Calculated properties

crystal; case; theory; remark; C 1s binding energy (referenced to the vacuum level of the adsorbate-free surface, calibrated to one measured line) [eV]
α-cristobalite SiO₂(101) surface with 4.9 single silanol groups per nm²; "C atom (in C4H13N2O3Si; bonded to 3 H and N; one of 3 alike) of the adsorbed product of the step O-SiH(NMe2)2* + O3 → O-SiH(NMe2)(NMeCH2-OOOH)* (earlier: SiH(NMe2)3 binds at O-H and loses NMe2 as HNMe2), coverage 0.61 × 10¹⁴ cm⁻²"; PBEsol ΔSCF on r²SCAN+rVV10 geometries; "its lab check passed, but had no case like this; the product may have lower forms"; 291.34